Bi2Se3O10 (C2/c), Te substituting for Bi, 1 in 4 by PBEsol → net spin moment of the cell 1 μB, largest spin moment on one atom 0.197 μB
rhombohedral Se8VZr3 (#166), 2D sheet, 2-layer stack by vdW-DF → calculated band gap 0.00 eV